| Crystal | Space group | System | Theory | Remark | Result |
|---|---|---|---|---|---|
| rutile GeO₂ | - | P on the Ge site, charge state +1, free-carrier scattering neglected, defect concentration 1 × 10²⁰ cm⁻³, directionally averaged | HSE06 (partly with r2SCAN force constants) + T-matrix and Boltzmann transport | the same calculation in r2SCAN missed its lab check on dopants that give free carriers; the defect's scattering is probably a little low | LTC at 300 K with the defect modelled solely by changes in interatomic force constants 47.2 W m⁻¹ K⁻¹ |
| bare TiN(100) surface | - | reaction Si(nPr)(OMe)3 → Si(nPr)(OMe)2* + OMe* (Si(nPr)(OMe)3 = trimethoxy(propyl)silane), surface cell area 1.16 nm² | RPBE//r2SCAN+rVV10 | r2SCAN+rVV10 missed its lab check on barriers; crowded by its periodic images | activation barrier relative to the adsorbed state 0.70 eV; apparent activation energy relative to the separated reactants 1.16 eV |
| amorphous SiO2 with 4.1 Si-CH3 per nm² | - | C atom (in a molecule with no bond to the surface; bonded to H, C and N; 1.4 Å below the adsorbate-free surface's top heavy atom) of intact adsorbed imidazole, coverage 0.69 per nm² | HSE06 ΔSCF on r2SCAN+rVV10 geometries | its lab check passed, but had no case like this; one small patch, and a learned potential made the glass | C 1s binding energy (referenced to the vacuum level of the adsorbate-free surface, calibrated to one measured line) 289.89 eV |
| SiHMe3 adsorbed on amorphous Al2O3 with 7.2 OH per nm² | - | 0.90 intact molecules per nm² | HSE06-D3//r2SCAN+rVV10 | not checked against measurements; one small patch, and a learned potential made the glass; the surface is metastable, as it has a lower form | adsorption energy (negative if bound) -0.69 eV |
| F on O's site in amorphous In-Ga-Zn oxide (In:Ga:Zn = 2:3:1) | - | - | HSE06 (relaxed in HSE06) | a learned potential made the glass; not checked against measurements | standard deviation over sites of the reaction energy for filling the O vacancy from ½F₂ (charge 0 when empty, +1 when filled, Fermi level at the CBM) 0.48 eV; standard deviation over sites of the reaction energy for filling the O vacancy from ½F₂ (charge +2 when empty, +1 when filled, Fermi level at the CBM) 0.50 eV |
| corundum-type Ga₂O₃ | - | Zn interstitial defect | HSE06 + a hydrogenic model with r2SCAN's band mass | a lower state may be missing; the host's gap may be too narrow; this method missed its lab check | (+2/+1) level relative to the valence band maximum 4.57 eV; (+2/+1) level's depth below the conduction band minimum 0.07 eV; (+1/0) level relative to the valence band maximum 4.62 eV; (+1/0) level's depth below the conduction band minimum 0.02 eV |
| tetragonal (P42/nmc) Hf₀.₅Zr₀.₅O₂:Ca with Ca at a cation-site fraction of 3.12% and compensating V_O at an O-site fraction of 1.56% | - | Zr₁₆Hf₁₅CaO₆₃ SQS supercell, one configuration, matched to the polar phase's (001) plane at -2% biaxial strain, own lowest-energy orientation | r2SCAN | the same calculation in r2SCAN+rVV10 missed its lab check | mean static relative permittivity at constant strain 57.1; total (electronic + ionic) out-of-plane dielectric constant at fixed strain, with the fourfold axis normal to the film 19.4; lowest principal static dielectric constant at constant strain 19.2; intermediate principal component of the static permittivity tensor (clamped) 57.8; highest principal static k value at fixed strain 94.4 |
| amorphous multicomponent oxide with In, Ga and Zn cations in a mole ratio of 4:1:1 | - | In atom (bonded to 5 O at 2.06 to 2.21 Å), non-defective cell, melt-quench realization 4 | HSE06 on r2SCAN geometries | such values missed their lab check, which had only other elements; a learned potential made the glass | C_Q(¹¹⁵In) 57 MHz |
| MnP-type IrSi | Pnma | r2SCAN structure, axes b < a < c | LAK | the lattice has imaginary phonons at 295 K in one or more functionals | specific Sharvin conductance, (111) plane 0.567 ×10¹⁵ S/m² |
| monoclinic P21/c HfO₂ | - | at zero stress | r2SCAN+rVV10 | not checked against measurements | ⟨ε_∞⟩ 4.58 |
| interstitial Hf inside the layer in free-standing monolayer 1T-HfSe2 | - | - | r2SCAN+rVV10 | depends on the cell's size; the same atoms are lower as another defect; not checked against measurements | formation energy in the 0 charge state from hcp Hf 2.25 eV; energy of formation when neutral, hafnium-rich environment 2.25 eV; energy of formation when neutral, selenium-rich environment 6.65 eV |
| Ru | P6₃/mmc | tensile loading in the [0001] direction, uniaxial stress state | r2SCAN | past the first instability in r2SCAN | dilatation at 22.5% applied strain in tension 13.7 % |
| amorphous oxide of In and Zn in the atomic ratio 1:2 | - | O atom (bonded to 3 In and 1 Zn; 2.72 Å from the defect) at an O vacancy holding one H (charge -1; as H on metal; the missing O was bonded to 4 In; nearest metals In at 1.9 Å, In at 2.2 Å, In at 2.3 Å, In at 2.7 Å and Zn at 2.9 Å) | HSE06 on r2SCAN geometries | such values missed their lab check; a learned potential made the glass; it may ionize in a larger cell; metals trap two of the electrons, and in HSE06 such forms are almost never as stable as charge +1; the sign means little, as η is near 1 | C_Q(¹⁷O) 3.06 MHz |
| Y on Hf's site near the interface of monoclinic HfO2(001) on amorphous SiO2 | - | in monoclinic HfO₂, 0.9 Å from interface 2, at a 7-O coordinated site | HSE06 | one site in one model; this method missed its lab check | defect level (+1/-1) measured from the valence band edge of monoclinic HfO₂ 1.50 eV; depth of the +1/-1 charge transition level (CTL) below the CB edge of monoclinic HfO₂ 4.18 eV; thermodynamic transition level ε(+1/-1) relative to the valence band maximum of amorphous SiO₂ 2.11 eV; CTL (+1/-1) depth below the a-SiO₂ CBM 5.36 eV |
| aqueous cleavage of the Si-H bond of Si(BH3⁻)(SiH3)(OH)-H (a cluster model of silicon with boron) by water | - | direct mechanism in pure water, no adduct, 3 extra explicit H2O | ωB97M-V/SMD//B3LYP-D4 | this method missed its lab check; the change with temperature is unreliable | free energy of activation ΔG_act (80 °C, max. rise from reactants or any prior minimum) 157.7 kJ mol⁻¹; lg(k/s⁻¹) per bond from Eyring theory in pure H2O at 80 °C -10.5; free energy of activation ΔG_act (160 °C, max. rise from reactants or any prior minimum) 172.1 kJ mol⁻¹; lg(k/s⁻¹) per bond from Eyring theory in pure H2O at 160 °C -7.8 |
| N vacancy in the near-interface region of a SiO₂/Si₃N₄ heterostructure | - | distance to interface 1 = 3.1 Å, in a-Si₃N₄, Si coordination number 3 | r2SCAN | one site in one model; the same calculation in HSE06 missed its lab check | spacing of the (q/q−1) and (q+1/q) charge transition levels, U_eff = ε(q/q−1) − ε(q+1/q), at q = +2 -0.33 eV; spacing of the (q/q−1) and (q+1/q) charge transition levels, U_eff = ε(q/q−1) − ε(q+1/q), at q = +1 1.67 eV; spacing of the (q/q−1) and (q+1/q) charge transition levels, U_eff = ε(q/q−1) − ε(q+1/q), at q = 0 0.84 eV |
| V_O defect in the interface region of Al₂SiO₅ on GaN(0001) | - | 5.0 Å into the amorphous Al2SiO5 from interface 1, the Ga face, (0001), of GaN against Al2SiO5, total charge +1, reaction: H in the O vacancy → the vacancy + H on a nearby anion | r2SCAN + harmonic transition-state theory | one path at one site in one model; only H's modes are counted, with one too many at the saddle; no tunnelling; not checked against measurements | deuterium kinetic isotope effect (k_H/k_D) on the forward rate constant at 125 °C 0.6; deuterium kinetic isotope effect (k_H/k_D) on the forward rate constant at 400 °C 0.8 |
| electron-attachment-induced cleavage of vapor-phase V(O)H₃ into neutral VH₃ and the atomic oxygen anion | - | - | r2SCAN-D4//ωB97X-D3(BJ) | not checked against measurements | thermochemical reaction threshold ΔE(0 K) 5.10 eV |
| transition state of the gas-phase ligand exchange RuOF4 + SiH3N(CH3)2 → RuO(N(CH3)2)F3 + SiH3F | - | on the singlet surface | ωB97X-D3(BJ) | - | Ru-F distance (breaking bond) 2.15 Å; Ru-F Mayer bond order (breaking bond) 0.38; Si-N distance (breaking bond) 2.00 Å; Si-N Mayer bond order (breaking bond) 0.58; d(Ru–N) of the forming bond 2.02 Å; Mayer bond order of the incipient Ru···N bond 0.73 |
| P4mm PbZr₀.₅Ti₀.₅O₃(001) slab between two RuO₂-terminated SrRuO₃(001) electrodes held at the same potential | - | 17 cation planes thick, ending in PbO, ordered alloy, cubic perovskite SrRuO3 strained to fit the film, abrupt single-domain model | TASK on r2SCAN+rVV10 geometries | the same calculation in HSE06 missed its lab check; sensitive to spin | electron SBH at the interface on the tail side of the polarization vector 2.30 eV; electron Schottky barrier height with polarization pointing toward the interface 0.95 eV; hole Schottky barrier height with polarization pointing away from the interface 1.13 eV; p-type SBH (polarization into the interface) 2.48 eV |
| Ir | Fm3̄m | suspended (110)-oriented film, 0.68 nm in thickness,, 5 ML, T = 300 K, I ∥ [001] | r2SCAN | not checked against measurements; magnetic here, unlike the bulk, perhaps spuriously; functionals differ widely on its moments | width-normalized ballistic conductance 11.4 G₀/nm; Sharvin conductance per unit area 1.30 ×10¹⁵ S/m²; area-normalized ballistic conductance relative to bulk 0.642; σ/σ_bulk in the constant relaxation time approximation with τ = τ_bulk 0.429; majority-spin fraction of the ballistic conductance 52 % |
| amorphous multicomponent oxide with In, Ga and Zn cations in a mole ratio of 3:1:1 | - | H atom (neighbours In at 1.79 Å (which has 4 O), In at 2.29 Å (3 O); nearest O at 2.71 and 2.71 Å) at an O vacancy holding one H (charge 0; as H on metal; the missing O was bonded to 4 In; nearest metals In at 2.1 Å, In at 2.1 Å, In at 2.6 Å, In at 2.6 Å and In at 2.9 Å) | HSE06 on r2SCAN geometries | a learned potential made the glass; it may ionize in a larger cell; this form is never the stable one in HSE06 | integrated s spin density within the atom's PAW sphere 0.006 electrons |
| gaseous ZnMe(hmds) | - | name: (bis(trimethylsilyl)amido)(methyl)zinc | ωB97M-V without VV10//ωB97X-D3(BJ) | not checked against measurements | mean electronic polarisability at zero frequency 24.8 Å³ |
| non-crystalline SiBCN with 8 atom % H (represented by Si₂₈B₂₄N₅₄C₈H₁₀) | - | one H2O molecule, transition-state structure in one cell's limiting constriction, whose centre lies 2.17 Å from the nearest atom of the undistorted network, shortest contact 2.06 Å from guest O to host H | r2SCAN+rVV10 | the glass is a bond-switching model; for the intact gas, which may also react with the glass; what the saddle joins is unconfirmed; the barrier is only a lower bound for its path | net charge of the molecule from Bader analysis -0.01 e; maximum bond length in the molecule 0.973 Å; max. glass-atom displacement 0.19 Å; glass strain energy 0.33 eV |